compound  space group  case  theory  remark  result
gaseous Ru(OH)4  -  name: tetrahydroxoruthenium  B2GP-PLYP-D3(BJ)//ωB97X-D3(BJ)  not checked against measurements; an electronic state is unsure  electron affinity at the fixed neutral geometry 0.12 eV
reaction Al(dmap)(CH3)* → Al(dmap)* + CH3* on Ni(111)  -  dmap: 1-dimethylamino-2-propoxide  rev-vdW-DF2  this method missed its lab check  activation energy (E_a) relative to the adsorbed reactant state 0.35 eV
monoclinic HfO₂  P2₁/c  H in an interstitial position neighboring Al on the Hf site, net spin 1 μB at charge -1 and 0 μB at charge -2, in a metastable form at charge -1  DD-r2SCAN + one-dimensional multiphonon theory with HSE06 coupling  one charge is never the lowest (negative U); it has rearranged away from the named sites; one vibration describes it poorly; depends on where the coupling is taken; such values missed their lab check badly, and real capture can be far faster  electron capture cross-section σ_n at room temperature via direct multiphonon emission, defect charge q = -1 before capture 1.8e-22 cm²
gas-phase dissociative electron attachment e⁻ + Ta(NtBu)H3 → TaH3 + NtBu⁻  -  -  r2SCAN-D4//ωB97X-D3(BJ)  not checked against measurements  thermochemical threshold E_th(0 K) 6.20 eV
the reaction Hf(N(CH3)2)N* + H* → HfN* + HN(CH3)2* on Hf/N-terminated HfN(100)  -  -  harmonic transition-state theory on optB88-vdW//rev-vdW-DF2  the same calculation in rev-vdW-DF2 missed its lab check on barriers; the program warned about an electronic state; the saddle is only one stage's, and another may be higher; DFT didn't follow the whole path  log10 of the forward rate constant in site⁻¹ s⁻¹ at 200 °C and unit coverages -8.1; log10 of the forward rate constant in site⁻¹ s⁻¹ at 300 °C and unit coverages -4.3; log10 of the forward rate constant in site⁻¹ s⁻¹ at 400 °C and unit coverages -1.6; log10 of the backward rate constant in site⁻¹ s⁻¹ at 300 °C and unit coverages 7.0
gaseous TaHCl2⁻  -  quartet, anion of: dichlorohydridotantalum  ωB97X-D3(BJ)  a ground state's spin is unsure  Hirshfeld charge on Ta -0.04 e; Hirshfeld charge on H -0.22 e; Hirshfeld partial charge on each chlorine atom -0.37 e; Hirshfeld spin density on Ta 2.73; Hirshfeld spin density on H 0.05; Hirshfeld spin population per Cl atom 0.11
CH2NC adsorbed on Ru(0001)  -  -  optB88-vdW//rev-vdW-DF2  the same calculation in rev-vdW-DF2 missed its lab check  ΔE_f (vs. CH₄(g), NH₃(g), H₂(g)) 2.54 eV
Ir  Fm3̄m  unsupported (110) film with a thickness of 1.09 nm, made, 8 atomic layers, with 9.5 N atoms/nm² adsorbed in an ordered layer on the top face  PBEsol + non-self-consistent spin-orbit coupling on rescaled r2SCAN geometries  -  N(E_F) per atom of the conductor 1.14 states/(eV atom)